| crystal | space group | case | method | remark | result |
|---|---|---|---|---|---|
| monoclinic HfO<sub>2</sub> | - | hydrogen in an interstitial position neighboring niobium at the hafnium position, spin magnetic moments of 0 and 1 μB in charge states +2 and +1, respectively, metastable in charge state +1 | HSE06 | the pair isn't bound at some charges; such energies were too low in their lab check | vertical emission energy for radiative electron capture at charge state +2 1.22 eV; vertical defect-to-conduction-band transition energy, initial charge +1 3.06 eV |
| zinc-blende Si<sub>0.5</sub>Ge<sub>0.5</sub> | F-43m | hydrogen in an interstitial position neighboring carbon at the silicon position, ordered alloy, total magnetic moment 0 μB for q = +1 and 1 μB for q = 0 | DD-r2SCAN | the same atoms are lower as another defect; such values missed their lab check | vertical emission energy for radiative electron capture at charge state +1 0.92 eV; vertical optical ionization energy, hole to the valence band, initial charge state +1 0.17 eV |
| Si | - | nitrogen in an interstitial position neighboring substitutional germanium, total spin moment of 0 μB in the +1 charge state and 1 μB in the 0 charge state | DD-r2SCAN | such values missed their lab check | vertical emission energy for radiative electron capture at charge state +1 0.61 eV; vertical defect-to-conduction-band transition energy, initial charge 0 0.89 eV; E<sub>em</sub> for hole capture at q = 0 (vertical, if radiative) 0.26 eV; vertical optical ionization energy, hole to the valence band, initial charge state +1 0.54 eV |